DFT results

crystal; system; theory; remark; result
single gas-phase pair of neutral I and Os atoms; lowest potential curve found, separated-atom asymptote set to zero; scalar-relativistic ωB97M-V; not checked against measurements; "interaction potential at an internuclear distance of 0.4 Å 8613.9 eV; interaction potential at an internuclear distance of 0.45 Å 5981.1 eV; interaction potential at an internuclear distance of 0.5 Å 4299.6 eV; interaction potential at an internuclear distance of 0.6 Å 2385.1 eV; interaction potential at an internuclear distance of 0.7 Å 1375.3 eV; interaction potential at an internuclear distance of 0.8 Å 816.8 eV"
gas-phase reaction WBr5 + H2 → WHBr4 + HBr; -; transition-state theory on r²SCAN-D4//ωB97M-V; "not checked against measurements; spin-orbit coupling is treated only roughly"; "log10 of the pseudo-first-order rate constant in s⁻¹ at 100 Pa of co-reactant and 200 °C -5.8; log10 of the pseudo-first-order rate constant in s⁻¹ at 100 Pa of co-reactant and 300 °C -4.1; log10 of the pseudo-first-order rate constant in s⁻¹ at 100 Pa of co-reactant and 400 °C -3.0"